First-principles data

Formula; Case; Method; Remark; ¹⁷O quadrupole coupling C_Q (eQV_zz/h) [MHz]; Asymmetry η_Q of the quadrupole coupling tensor
amorphous In-Zn oxide (In:Zn = 1:5); "O atom (bonded to 4 Zn; 3.53 Å from the defect) at interstitial H (charge +1; as a hydroxyl; nearest metals In at 2.5 Å, Zn at 2.5 Å, Zn at 2.6 Å, Zn at 2.8 Å and Zn at 2.8 Å)"; r²SCAN; "such values missed their lab check; a learned potential made the glass; includes a lasting rearrangement of the glass; the sign means little, as η is near 1"; 1.99; 0.90
amorphous In-Ga oxide (In:Ga = 1:2); O atom (bonded to 1 In and 2 Ga at 1.85 to 2.10 Å), defect-free, quenched sample 6; r²SCAN; "such values missed their lab check; a learned potential made the glass"; 4.08; 0.41
a-GaZnO (Ga:Zn = 2:1); "O atom (neighbours Ga at 1.82 Å (which has 4 O), Ga at 1.82 Å (4 O), Zn at 2.39 Å (5 O); 2.96 Å from the defect) at interstitial H (charge -1; as H on metal; nearest metals Ga at 1.5 Å, Ga at 2.5 Å, Ga at 2.8 Å, Ga at 3.0 Å and Ga at 3.1 Å)"; HSE06 on r2SCAN geometries; "such values missed their lab check; a learned potential made the glass; usually not the lowest form at this charge"; -6.42; 0.68
amorphous-phase Ga2O3; "O atom (bonded to 3 Ga; 3.21 Å from the defect) at an O vacancy (charge +2; the missing O was bonded to 4 Ga; nearest metals Ga at 2.1 Å, Ga at 2.1 Å, Ga at 2.3 Å, Ga at 2.4 Å and Ga at 3.1 Å)"; r²SCAN; "such values missed their lab check; a learned potential made the glass"; 6.74; 0.26